Calculations on Ge3Sn3Si2 [Cm] with PBEsol (remark: doubtful: it includes the strain energy of another functional's geometry) yield an alloy formation enthalpy from the Cm parent compounds Ge3Si5 and Ge3Sn5 of 44.35 meV atom⁻¹.